First-principles data

r2SCAN meta-GGA predicts that yttrium gallium carbide (Y4Ga2C) in I4/mmm has an electronic density of states at the Fermi level N(EF) of 0.082 per eV per atom.

r2SCAN meta-GGA predicts that the Ca-Pt-Al compound Ca2PtAl3 in R-3m has an electronic density of states at the Fermi level N(EF) of 0.43 per eV per atom.

r2SCAN meta-GGA gives lanthanum nickel rhodium antimonide (La2Ni4RhSb3) in P-4m2 an electronic density of states at the Fermi level N(EF) of 0.93 per eV per atom.

r2SCAN meta-GGA gives magnesium cobalt germanide (Mg2Co2Ge) in P4/mbm an electronic density of states at the Fermi level N(EF) of 0.80 per eV per atom.